Computed values

| crystal | space group | case | theory | lowest optical phonon at the zone centre (negative if imaginary) [cm⁻¹] |
|---|---|---|---|---|
| ZrVNbN3 | P3m1 | - | MACE-MPA-0 (machine-learned potential) | 97.74 |
| V5Ni | #65 | at the lattice parameters of V5Pt | SevenNet-l3i5 (machine-learned potential) | -70.69 |